Computed values

Calculations on Ir(cyclo-CH2CHCHCHCHCH)* → Ir* + cyclo-CH2CHCHCHCHCH* on Ir(100) with harmonic transition-state theory on r2SCAN+rVV10//rev-vdW-DF2 (remark: the same calculation in rev-vdW-DF2 missed its lab check on barriers; an earlier saddle may be higher) yield a log10(kf/s⁻¹) at 200 °C of 6.7, a log10(kf/s⁻¹) at 300 °C of 7.5, a log10(kf/s⁻¹) at 400 °C of 8.1 and a log10(k_rev/s⁻¹) at 300 °C, per site at unit coverages of 2.1.
With harmonic transition-state theory on optB88-vdW//rev-vdW-DF2, we obtain for CH3CH(CH3)OH* → CH3CH(CH2)OH* + H* on Mo(110) precovered with 2.9 (CH3)3CN/nm² (1.75 nm² cell) (remark: the same calculation in rev-vdW-DF2 missed its lab check on clean surfaces' barriers; may be too fast, as any rise to the separated fragments isn't counted) a log10(kf/s⁻¹) at 200 °C of 3.8, a log10(kf/s⁻¹) at 300 °C of 5.2, a log10(kf/s⁻¹) at 400 °C of 6.2 and a base-10 logarithm of the reaction probability per incident gas molecule at 300 °C, if not blocked by the layer of -6.7.
With harmonic transition-state theory on r2SCAN+rVV10//rev-vdW-DF2, we obtain for HCOOH* dissociation into HCOO* + H* on the Ru(10-15) surface at an acac coverage of 1.8 nm⁻² (1.69 nm² cell, acac: acetylacetonate) (remark: the same calculation in rev-vdW-DF2 missed its lab check on clean surfaces' barriers; the barrier may be far too high, as the path may not begin at the reactant's lowest pose) a log10(kf/s⁻¹) at 200 °C of 10.2, a log10(kf/s⁻¹) at 300 °C of 10.9, a log10(kf/s⁻¹) at 400 °C of 11.4 and a log10(k_rev/s⁻¹) at 300 °C, per site at unit coverages of -1.0.
With harmonic transition-state theory on rev-vdW-DF2, we obtain for scission of surface-bound RhCl(PF3)2 into surface-bound RhCl(PF3) and PF3 on Rh(211) predosed with Al to 5.6 atoms/nm² (1.78 nm² cell) (remark: this method missed its lab check on clean surfaces' barriers; an adsorbed state may be short-lived; it may split as it lands; may be too fast, as any rise to the separated fragments isn't counted) a log10(kf/s⁻¹) at 200 °C of 8.8, a log10(kf/s⁻¹) at 300 °C of 9.5 and a log10(kf/s⁻¹) at 400 °C of 10.0.
Calculations on the reaction Zr(CH3)2Cp2* → Zr(CH3)2(Cp)* + (Cp)* on Al-terminated D023-ZrAl3(110) with harmonic transition-state theory on rev-vdW-DF2 (remark: this method missed its lab check on barriers; the barrier may be far too high, as the path may not begin at the reactant's lowest pose; the saddle is mainly another motion than the bond's breaking) yield a log10(kf/s⁻¹) at 200 °C of -0.4, a log10(kf/s⁻¹) at 300 °C of 1.9, a log10(kf/s⁻¹) at 400 °C of 3.5, a log10(k_rev/s⁻¹) at 300 °C, per site at unit coverages of -5.8 and a log10 of the probability of reaction per surface impingement from the gas at 300 °C of -10.3.